{"formula": "Pt2PdAl", "sg": "#69", "xc": "DFT (PBEsol)", "density of states within about 0.4 eV of the Fermi level [states/eV per atom]": 0.556, "shear modulus (Hill average) [GPa]": 71.46, "Young's modulus (Hill average) [GPa]": 194.0, "Poisson's ratio (Hill average)": 0.357, "longitudinal speed of sound in a polycrystal [km/s]": 4.627, "transverse speed of sound in a polycrystal [km/s]": 2.179}
{"formula": "MgO", "sg": "Fm-3m", "case": "+3.6% biaxial strain in the (110) plane", "xc": "HSE06+BSE", "refractive index at 589 nm with excitons": 1.880, "experiment": "unstrained MgO (Fm-3m): refractive index 1.66 (at 4300 nm, 298 K)"}
{"formula": "TaW5", "sg": "#65", "case": "-3.6% uniaxial strain along [001]", "xc": "EAM (force field)", "volume [Å³ per atom]": 15.9}
{"formula": "SrBi2S4", "sg": "R-3m", "xc": "rVV10", "elastic constant C13 [GPa]": 25.58, "elastic constant C33 [GPa]": 47.99, "elastic constant C44 [GPa]": 24.29, "Poisson's ratio (Hill average)": 0.258}
{"formula": "SrCa2PbTeSe3", "sg": "Pm", "xc": "DFT (r2SCAN)", "remark": "doubtful", "hole mass (harmonic mean over directions) [m_e]": 1.004}
{"formula": "Sr8RuIr3", "sg": "Pm-3m", "xc": "rVV10", "density of states within about 0.4 eV of the Fermi level [states/eV per atom]": 0.784}
{"formula": "RaPdBr6", "sg": "R-3m", "xc": "PET-MAD-S 1.6 (machine-learned potential)", "volume [Å³ per atom]": 32.1}
{"formula": "Ag2FeVS4", "sg": "#38", "case": "on the lattice of Ag2FeSnS4", "xc": "rev-vdW-DF2", "largest spin moment on one atom [μB]": 3.103}
{"formula": "MoIr4Al3", "sg": "#123", "xc": "DFT (PBEsol)", "volume [Å³ per atom]": 13.9}
{"formula": "ScTiMn4", "sg": "#216", "case": "-1% biaxial strain in the (111) plane", "xc": "DFT (PBEsol)", "net moment [μB per atom]": 0.25}
{"formula": "K2NaBi", "sg": "#194", "xc": "DFT (PBEsol)", "shear modulus (Hill average) [GPa]": 8.84, "Young's modulus (Hill average) [GPa]": 21.80, "elastic constant C11 [GPa]": 28.50, "elastic constant C12 [GPa]": 8.96, "elastic constant C13 [GPa]": 5.81, "elastic constant C33 [GPa]": 25.05}
{"formula": "SrSn2Br5Cl", "sg": "#8", "case": "on the lattice of SrPb2Br5Cl", "xc": "DFT (r2SCAN)", "calculated smallest direct gap [eV]": 3.087}